Relaxed structures from a DFT study of S on N's site at the threading screw (c-type) dislocation in AlN (P63mc)

They can include metastable forms and reference structures, such as a clean host or a free molecule. Learned potentials proposed many of the starting structures, and made any amorphous part.

The host after the guest has left (336 Al and 336 N atoms), relaxed in r2SCAN:
672
Lattice="17.0646 -18.8737 2.4891 20.2065 18.8737 -2.4891 0 0 9.9566" pbc="T T T"
N 26.644 11.69 -1.417
N 17.378 11.67 -1.318
N 15.833 14.327 -1.292
N 20.458 11.696 -1.2
N 23.552 11.701 -1.234
N 18.903 14.408 -1.091
Al 14.234 9.877 -1.01
N 22.002 14.409 -1.045
Al 26.672 9.888 -0.874
Al 15.804 7.216 -0.818
Al 17.355 9.88 -0.757
Al 15.797 12.537 -0.808
N 20.436 17.113 -0.791
Al 25.112 7.204 -0.749
Al 23.56 9.897 -0.69
Al 25.118 12.585 -0.674
Al 17.351 4.501 -0.556
Al 18.903 7.188 -0.645
Al 22.008 7.196 -0.622
Al 20.454 9.891 -0.65
Al 18.898 12.588 -0.614
Al 22.006 12.59 -0.57
Al 20.456 4.497 -0.469
Al 23.566 4.505 -0.527
Al 17.329 15.278 -0.503
Al 20.445 15.282 -0.384
Al 18.907 1.807 -0.235
Al 22.014 1.808 -0.231
N 4.91 4.511 -0.106
N 31.081 1.791 0.031
Al 1.789 0.888 0.09
Al 4.891 0.888 0.092
Al 35.937 0.883 0.134
N 7.979 4.618 0.1
Al 14.124 -0.923 0.198
Al 26.485 -0.856 0.176
N 9.332 2.076 0.174
N 32.812 4.501 0.206
N 27.918 -2.073 0.33
Al 7.936 0.931 0.252
Al 32.737 0.892 0.253
N 9.599 7.211 0.408
Al 15.773 -3.58 0.493
Al 25.07 -3.588 0.525
Al 6.45 3.599 0.483
N 11.069 -4.496 0.601
Al 29.718 -1.393 0.607
N 11.159 4.503 0.592
N 11.157 9.903 0.555
N 29.78 -4.541 0.7
Al 11.062 1.501 0.673
N 29.694 4.515 0.669
Al 12.67 -3.526 0.824
Al 7.979 6.352 0.812
N 12.71 7.204 0.767
Al 26.593 -6.355 0.912
Al 28.087 -3.839 0.926
Al 31.288 3.526 0.89
Al 9.446 3.772 0.885
N 28.187 7.205 0.878
N 14.256 9.902 0.891
N 12.875 1.959 1.039
N 26.633 9.887 1.025
N 7.978 -4.48 1.057
N 31.457 -1.944 1.061
N 26.594 4.53 1.113
N 14.283 4.551 1.099
N 15.818 7.208 1.082
N 25.073 7.208 1.147
N 17.362 9.897 1.141
N 15.806 12.597 1.084
Al 11.134 -6.28 1.179
N 9.561 -1.733 1.224
Al 11.118 6.303 1.172
N 23.538 9.907 1.21
N 25.09 12.603 1.228
Al 9.575 -8.985 1.318
Al 29.744 -6.321 1.296
N 4.899 -4.469 1.348
N 28.108 1.843 1.273
N 17.349 4.471 1.344
Al 29.78 6.293 1.277
N 18.902 7.182 1.255
N 21.991 7.193 1.28
Al 12.673 8.998 1.328
N 20.449 9.899 1.251
N 18.903 12.61 1.284
N 21.995 12.609 1.33
N 20.443 4.474 1.432
N 23.531 4.495 1.376
N 17.345 15.318 1.388
Al 9.566 -3.615 1.513
N 6.425 -1.769 1.53
Al 28.223 8.993 1.465
Al 14.221 11.695 1.489
N 20.444 15.309 1.514
Al 8.018 -6.294 1.552
Al 31.315 -3.649 1.632
N 34.368 -1.741 1.647
N 15.774 1.746 1.578
N 25.042 1.819 1.551
Al 12.705 3.679 1.56
Al 28.182 3.696 1.585
Al 14.238 6.341 1.58
Al 26.652 6.329 1.637
Al 15.788 9.005 1.629
N 3.342 -1.764 1.671
N 18.884 1.767 1.666
N 21.985 1.775 1.67
Al 25.102 8.999 1.718
Al 26.653 11.66 1.666
Al 15.767 14.385 1.748
Al 17.337 6.294 1.815
Al 18.896 8.987 1.804
Al 22 8.996 1.836
Al 17.342 11.686 1.758
Al 23.552 11.693 1.844
Al 6.466 -3.604 1.917
Al 15.776 3.604 1.915
Al 20.446 6.293 1.912
Al 23.549 6.308 1.86
Al 20.445 11.691 1.876
N 17.307 -0.932 1.989
N 20.421 -0.925 1.976
N 23.498 -0.922 2.003
N 26.391 -0.824 2.016
N 1.788 0.929 1.99
N 4.895 0.935 1.997
N 35.937 0.934 2.028
Al 25.096 3.64 1.958
Al 18.879 14.389 1.986
Al 21.996 14.386 2.031
Al 3.353 -3.595 2.078
N 14.101 -0.976 2.119
N 7.942 0.945 2.117
Al 29.411 0.895 2.083
Al 18.887 3.599 2.073
Al 21.996 3.605 2.084
Al 7.878 -0.882 2.226
Al 10.668 -0.713 2.205
Al 14.142 0.945 2.187
Al 26.535 0.97 2.224
N 32.731 0.976 2.174
N 18.861 -14.374 2.332
N 18.877 -3.612 2.258
N 21.991 -3.611 2.276
Al 32.712 -0.952 2.271
Al 4.885 -0.907 2.338
N 29.448 -0.83 2.293
Al 17.322 0.909 2.334
Al 23.531 0.922 2.344
Al 20.424 17.076 2.279
N 15.733 -14.376 2.423
N 20.435 -6.294 2.44
N 15.758 -3.618 2.388
N 25.1 -3.588 2.43
Al 27.942 -1.75 2.385
Al 1.786 -0.905 2.378
Al 35.931 -0.906 2.377
Al 20.436 0.91 2.363
N 10.972 1.003 2.435
N 6.47 3.625 2.389
N 17.311 -11.688 2.514
N 20.425 -11.676 2.486
N 18.875 -8.988 2.52
N 17.323 -6.299 2.491
N 23.554 -6.291 2.541
N 23.524 -11.64 2.609
N 15.766 -9.001 2.631
N 21.985 -8.972 2.557
N 14.194 -11.678 2.69
N 25.107 -8.979 2.745
N 14.212 -6.337 2.69
N 12.642 -3.678 2.729
Al 15.747 -1.768 2.727
Al 18.872 -1.782 2.662
Al 21.97 -1.779 2.678
Al 3.344 1.785 2.675
N 9.551 3.699 2.745
N 8.025 6.33 2.711
N 26.658 -6.281 2.814
N 28.159 -3.559 2.815
Al 25.025 -1.752 2.803
Al 6.429 1.789 2.776
Al 34.381 1.766 2.778
N 31.291 3.703 2.784
Al 17.307 -15.294 2.874
Al 20.415 -15.292 2.856
N 12.644 -8.987 2.885
Al 20.435 -4.477 2.912
Al 14.196 -15.3 3.04
Al 18.873 -12.596 3.033
N 11.075 -11.672 2.992
Al 17.333 -4.479 2.965
Al 23.541 -4.472 2.999
Al 9.49 1.853 3.049
Al 4.903 4.489 2.969
Al 15.768 -12.598 3.133
Al 21.969 -12.583 3.082
Al 17.333 -9.899 3.144
Al 20.429 -9.884 3.109
Al 18.885 -7.184 3.07
Al 21.983 -7.171 3.1
N 11.087 -6.296 3.08
N 11.159 6.278 3.073
Al 23.519 -9.862 3.229
N 9.536 -8.982 3.216
Al 15.793 -7.205 3.192
N 29.77 -6.245 3.195
Al 14.246 -4.536 3.175
Al 7.974 4.525 3.23
N 29.739 6.312 3.179
N 12.713 8.97 3.228
Al 14.229 -9.892 3.323
Al 25.081 -7.178 3.29
Al 26.62 -4.462 3.306
Al 12.729 -1.955 3.314
Al 32.89 4.543 3.251
Al 12.664 -12.589 3.375
N 9.424 -3.719 3.382
Al 31.409 1.977 3.369
N 28.077 3.764 3.45
N 28.193 9 3.365
N 14.28 11.659 3.386
Al 26.636 -9.872 3.484
Al 12.682 -7.198 3.476
N 7.958 -6.323 3.452
N 31.301 -3.503 3.541
N 12.674 3.524 3.458
N 14.253 6.27 3.474
N 26.606 6.348 3.537
Al 9.566 7.194 3.478
N 15.816 8.969 3.527
Al 11.124 -9.891 3.621
Al 28.19 -7.175 3.603
N 25.08 9.006 3.618
Al 11.128 9.886 3.636
N 26.636 11.679 3.567
N 15.876 14.344 3.633
Al 11.103 -4.508 3.666
Al 11.075 4.496 3.689
Al 29.763 4.519 3.749
N 17.355 6.264 3.714
N 18.914 8.969 3.703
N 22 8.986 3.737
N 17.383 11.664 3.653
N 23.549 11.706 3.745
Al 9.569 -7.202 3.837
Al 29.7 -4.444 3.79
N 6.426 -3.571 3.827
N 10.965 -1.372 3.8
N 29.646 1.422 3.764
N 15.793 3.56 3.806
N 20.451 6.269 3.812
N 23.539 6.281 3.762
N 20.461 11.692 3.778
N 25.086 3.578 3.869
Al 12.665 7.186 3.856
Al 28.219 7.212 3.947
N 18.919 14.396 3.888
N 22.01 14.409 3.933
N 3.335 -3.567 3.978
N 18.895 3.569 3.971
N 21.994 3.569 3.984
Al 14.234 9.872 3.97
N 7.9 -0.865 4.073
N 14.136 0.866 4.102
N 26.609 0.86 4.076
Al 26.663 9.885 4.108
Al 7.966 -4.588 4.173
Al 9.286 -2.05 4.208
N 4.874 -0.873 4.237
N 32.713 -0.863 4.19
N 17.322 0.875 4.227
N 23.554 0.874 4.246
Al 27.979 2.064 4.219
Al 14.204 4.484 4.153
Al 26.613 4.605 4.239
Al 15.782 7.183 4.159
Al 25.09 7.229 4.233
Al 17.349 9.87 4.217
Al 15.812 12.547 4.15
N 20.464 17.111 4.181
N 1.78 -0.875 4.277
N 35.929 -0.871 4.269
N 20.447 0.877 4.262
Al 12.474 1.767 4.262
Al 18.892 7.182 4.331
Al 20.45 9.888 4.328
Al 23.552 9.904 4.29
Al 25.117 12.589 4.305
Al 4.897 -4.496 4.426
Al 17.323 4.488 4.419
Al 21.998 7.195 4.358
Al 18.903 12.579 4.363
Al 22.006 12.592 4.408
Al 31.105 -1.838 4.525
Al 20.444 4.492 4.509
Al 23.549 4.501 4.456
Al 17.36 15.27 4.473
N 15.819 -1.823 4.622
N 18.916 -1.81 4.561
N 22.054 -1.806 4.579
N 3.373 1.812 4.576
Al 15.72 1.8 4.599
Al 20.458 15.281 4.59
Al 6.426 -1.804 4.666
N 25.277 -1.79 4.705
Al 34.328 -1.792 4.671
N 6.512 1.811 4.678
Al 18.879 1.803 4.736
Al 25.118 1.79 4.684
N 34.445 1.824 4.672
N 17.307 -15.258 4.774
N 20.422 -15.258 4.757
N 20.465 -4.493 4.813
Al 3.336 -1.802 4.754
Al 22.004 1.802 4.752
N 14.187 -15.254 4.935
N 18.877 -12.575 4.933
N 17.345 -4.504 4.865
N 23.61 -4.484 4.903
N 9.694 1.857 4.906
N 4.935 4.5 4.872
N 15.76 -12.573 5.033
N 21.988 -12.565 4.983
N 17.333 -9.894 5.044
N 20.442 -9.878 5.01
N 18.895 -7.191 4.971
N 22.013 -7.177 5.002
N 23.552 -9.865 5.127
N 15.795 -7.224 5.091
N 14.275 -4.611 5.071
N 12.92 -2.071 5.146
Al 17.364 -0.884 5.06
Al 20.474 -0.885 5.053
Al 23.626 -0.879 5.09
Al 1.812 0.888 5.068
Al 4.928 0.884 5.08
Al 35.987 0.886 5.106
N 8.055 4.515 5.12
Al 17.299 -17.09 5.178
N 14.213 -9.873 5.222
N 25.136 -7.18 5.186
N 26.782 -4.46 5.204
Al 14.317 -0.928 5.224
Al 26.975 -0.945 5.232
Al 8.123 0.925 5.181
N 31.581 2.094 5.187
N 32.902 4.62 5.151
N 12.653 -12.53 5.266
Al 18.906 -3.577 5.336
Al 32.949 0.929 5.299
Al 18.868 -14.394 5.409
N 26.673 -9.885 5.381
N 12.653 -7.199 5.379
Al 22.023 -3.576 5.351
N 28.81 -1.701 5.434
N 9.611 7.191 5.376
Al 15.764 -14.395 5.501
N 11.093 -9.879 5.521
N 28.25 -7.203 5.499
Al 20.446 -6.273 5.518
Al 15.803 -3.595 5.454
Al 25.158 -3.569 5.522
Al 6.474 3.581 5.477
N 11.159 9.871 5.535
Al 17.331 -11.696 5.591
Al 20.426 -11.685 5.563
Al 18.887 -8.984 5.597
Al 21.983 -8.97 5.636
Al 17.348 -6.285 5.565
Al 23.555 -6.268 5.623
N 11.093 -4.495 5.566
Al 11.189 -1.497 5.649
Al 29.871 1.45 5.636
N 11.18 4.497 5.582
Al 23.515 -11.665 5.695
Al 15.799 -9.001 5.711
N 9.54 -7.192 5.737
N 29.865 -4.528 5.698
N 29.743 4.516 5.651
Al 14.235 -11.671 5.764
Al 25.091 -8.977 5.82
Al 14.274 -6.345 5.783
Al 9.578 3.527 5.806
Al 8.017 6.292 5.782
N 12.708 7.182 5.753
N 28.19 7.216 5.848
Al 26.672 -6.272 5.875
Al 12.806 -3.767 5.857
Al 31.442 3.754 5.947
N 14.267 9.865 5.868
Al 12.682 -8.99 5.962
Al 28.332 -3.519 5.993
N 9.376 -1.953 6.019
N 28.051 1.952 6.042
N 14.273 4.481 6.035
N 26.645 9.908 6.008
Al 11.128 -11.672 6.078
Al 11.133 -6.295 6.144
N 7.967 -4.543 6.077
N 26.618 4.558 6.14
N 15.816 7.179 6.055
N 25.081 7.218 6.133
N 17.375 9.864 6.116
N 15.854 12.522 6.052
N 12.691 1.737 6.199
Al 11.115 6.279 6.162
Al 29.781 6.309 6.245
N 18.909 7.171 6.233
N 20.457 9.892 6.23
N 23.544 9.911 6.19
N 25.104 12.614 6.204
Al 9.577 -8.985 6.294
Al 29.76 -6.308 6.281
N 4.9 -4.463 6.326
N 17.353 4.47 6.322
N 21.999 7.186 6.259
Al 12.678 8.976 6.306
N 18.919 12.595 6.265
N 22.007 12.609 6.308
N 31.475 -1.836 6.394
N 20.455 4.468 6.411
N 23.55 4.475 6.355
Al 28.23 9.004 6.443
N 17.377 15.295 6.384
Al 9.545 -3.673 6.538
N 15.825 1.772 6.503
Al 12.684 3.617 6.491
Al 14.234 6.293 6.534
Al 14.248 11.651 6.459
N 20.467 15.307 6.49
Al 8.012 -6.334 6.554
Al 31.382 -3.684 6.629
N 34.46 -1.771 6.57
N 6.475 -1.74 6.562
N 25.139 1.743 6.584
N 18.908 1.767 6.637
Al 28.2 3.669 6.579
Al 26.662 6.348 6.633
Al 15.795 8.977 6.603
Al 26.677 11.693 6.644
N 3.362 -1.76 6.656
N 22.019 1.763 6.654
Al 25.111 9.011 6.699
Al 17.371 11.644 6.738
Al 17.343 6.289 6.793
Al 23.561 6.298 6.836
Al 18.907 8.973 6.783
Al 22.009 8.992 6.814
Al 23.566 11.698 6.822
Al 15.858 14.265 6.766
Al 6.474 -3.598 6.896
Al 29.96 -0.948 6.943
Al 15.784 3.606 6.892
Al 25.124 3.605 6.926
Al 20.455 6.287 6.89
Al 20.46 11.684 6.856
N 17.358 -0.931 6.965
N 20.464 -0.927 6.952
N 23.585 -0.939 6.975
N 1.818 0.93 6.97
N 4.94 0.936 6.976
N 35.987 0.936 7.011
Al 18.897 3.598 7.047
Al 18.912 14.376 6.965
Al 22.016 14.385 7.01
N 17.323 -17.059 7.077
Al 3.361 -3.592 7.06
N 14.312 -0.941 7.088
N 8.148 0.981 7.102
Al 22.011 3.596 7.064
N 18.897 -3.612 7.236
N 22.013 -3.617 7.25
N 26.783 -1.009 7.163
Al 8.108 -0.941 7.169
Al 11.575 0.722 7.178
Al 14.369 0.885 7.198
Al 26.771 0.937 7.188
N 32.952 0.939 7.154
N 18.877 -14.374 7.31
Al 4.926 -0.904 7.32
Al 32.964 -0.894 7.259
N 29.991 0.81 7.313
Al 17.363 0.91 7.307
Al 20.461 0.908 7.339
Al 23.58 0.905 7.324
Al 20.462 17.073 7.264
N 15.762 -14.364 7.4
N 20.444 -6.298 7.418
N 15.784 -3.62 7.36
N 25.131 -3.642 7.409
N 11.283 -0.995 7.408
Al 1.809 -0.904 7.357
Al 35.98 -0.906 7.354
N 6.491 3.621 7.373
N 17.323 -11.682 7.492
N 20.436 -11.682 7.465
N 18.883 -8.99 7.498
N 21.993 -8.986 7.535
N 17.334 -6.301 7.466
N 23.558 -6.305 7.522
N 23.546 -11.677 7.591
N 15.777 -8.989 7.611
Al 18.905 -1.782 7.642
Al 22.011 -1.785 7.646
N 14.222 -11.64 7.664
N 25.106 -9.007 7.716
N 14.229 -6.322 7.683
N 12.701 -3.693 7.717
Al 15.822 -1.785 7.747
Al 25.124 -1.787 7.713
Al 3.371 1.785 7.651
Al 6.501 1.771 7.712
N 9.607 3.681 7.712
N 8.036 6.337 7.674
Al 20.431 -15.294 7.834
N 26.663 -6.358 7.763
Al 34.444 1.784 7.801
N 31.317 3.629 7.814
Al 17.325 -15.293 7.853
N 12.649 -8.975 7.863
Al 17.348 -4.484 7.94
Al 20.447 -4.48 7.889
N 28.232 -3.745 7.87
Al 14.225 -15.281 8.001
Al 18.881 -12.596 8.012
N 11.091 -11.654 7.981
Al 18.891 -7.185 8.049
N 11.092 -6.27 8.045
Al 23.547 -4.484 7.982
Al 12.761 -1.848 8.021
Al 4.914 4.48 7.951
Al 15.78 -12.587 8.108
Al 21.979 -12.595 8.063
Al 17.339 -9.895 8.123
Al 20.433 -9.89 8.088
Al 21.986 -7.182 8.079
Al 31.327 1.74 8.065
N 11.162 6.298 8.064
N 29.737 6.278 8.145
Al 23.526 -9.891 8.203
N 9.541 -8.961 8.195
Al 15.804 -7.197 8.18
N 29.79 -6.337 8.18
Al 26.613 -4.57 8.243
Al 14.277 -4.52 8.202
Al 8.002 4.537 8.159
N 12.712 8.98 8.206
Al 14.241 -9.869 8.305
Al 25.078 -7.213 8.256
Al 9.517 1.958 8.297
Al 32.896 4.491 8.273
N 28.197 8.987 8.343
Al 12.707 -12.528 8.365
Al 12.686 -7.185 8.45
N 7.998 -6.264 8.449
N 9.577 -3.518 8.436
Al 28.129 -2.008 8.405
N 12.824 3.723 8.361
N 14.292 6.326 8.435
N 14.27 11.661 8.362
Al 26.635 -9.897 8.459
N 31.45 -3.788 8.483
N 28.197 3.532 8.485
N 26.645 6.293 8.527
Al 9.566 7.194 8.462
N 15.824 8.989 8.504
Al 11.127 -9.873 8.603
Al 28.19 -7.213 8.583
Al 11.146 4.509 8.648
N 25.094 8.993 8.596
Al 11.121 9.878 8.613
Al 11.176 -4.49 8.663
N 29.852 -1.43 8.73
Al 29.807 4.487 8.733
N 17.366 6.275 8.696
N 23.549 6.279 8.734
N 18.918 8.974 8.684
N 22.004 8.986 8.715
Al 9.586 -7.181 8.828
Al 29.785 -4.557 8.761
N 6.458 -3.556 8.788
N 11.283 1.375 8.777
N 15.822 3.575 8.802
N 25.096 3.575 8.819
N 20.459 6.272 8.79
Al 12.68 7.201 8.822
N 18.912 3.571 8.947
Al 28.234 7.196 8.936
N 3.357 -3.565 8.958
N 14.347 0.868 9.046
N 22.006 3.572 8.963
Al 8.047 -4.481 9.131
N 8.116 -0.861 9.085
N 32.95 -0.868 9.112
N 26.719 0.869 9.109
Al 31.552 -2.056 9.168
Al 9.777 -1.764 9.244
N 4.931 -0.871 9.213
N 17.372 0.876 9.206
N 20.459 0.878 9.238
N 23.567 0.872 9.219
Al 12.962 2.052 9.183
Al 26.673 4.513 9.186
Al 14.283 4.591 9.152
N 1.81 -0.875 9.256
N 35.982 -0.875 9.257
Al 28.314 1.835 9.348
Al 4.929 -4.485 9.402
N 18.869 -1.81 9.542
N 21.974 -1.816 9.544
Al 6.532 -1.796 9.582
N 15.735 -1.809 9.649
N 25.037 -1.842 9.596
N 3.344 1.814 9.55
N 6.435 1.828 9.608
Al 15.82 1.807 9.638
Al 25.138 1.83 9.61
N 20.435 -15.258 9.734
Al 3.375 -1.799 9.726
Al 34.423 -1.801 9.701
N 34.341 1.808 9.705
N 17.319 -15.257 9.754
N 17.312 -4.499 9.843
N 20.432 -4.499 9.79
N 14.206 -15.253 9.907
N 18.877 -12.574 9.912
N 23.543 -4.509 9.882
N 12.555 -1.855 9.879
N 15.761 -12.569 10.009
N 21.988 -12.574 9.963
N 17.322 -9.886 10.024
N 20.433 -9.882 9.989
N 18.877 -7.19 9.95
N 21.989 -7.189 9.979
Al 17.316 -0.881 10.05
Al 20.426 -0.884 10.031
N 23.537 -9.882 10.101
N 15.766 -7.198 10.077
N 26.587 -4.632 10.136
N 14.193 -4.514 10.093
Al 23.507 -0.886 10.055
Al 17.327 -17.088 10.161
N 14.205 -9.877 10.205
N 25.085 -7.234 10.157
N 12.653 -12.565 10.265
N 12.637 -7.193 10.348
Al 18.878 -3.578 10.314
Al 21.979 -3.579 10.331
Al 18.876 -14.392 10.387
N 26.664 -9.892 10.361
Al 15.771 -14.389 10.475
Al 20.426 -11.688 10.542
N 11.09 -9.886 10.501
N 28.216 -7.213 10.489
Al 17.332 -6.279 10.548
Al 20.43 -6.276 10.496
Al 17.328 -11.691 10.569
Al 18.88 -8.983 10.576
Al 21.974 -8.977 10.612
Al 23.528 -6.285 10.595
Al 14.232 -11.681 10.749
Al 23.516 -11.674 10.666
Al 15.785 -8.988 10.691
N 9.543 -7.187 10.724
Al 25.07 -9.004 10.799
Al 14.23 -6.293 10.756
Al 12.676 -8.985 10.941
Al 11.123 -11.685 11.051
N 17.288 -17.061 12.062
